At the HSE06 level, S8Sc5Tl in C2/m shows a calculated least direct gap of 2.65 eV.
According to r²SCAN, Ba2KTe2 in P4/nmm has a volume of 51.4 Å³ per atom.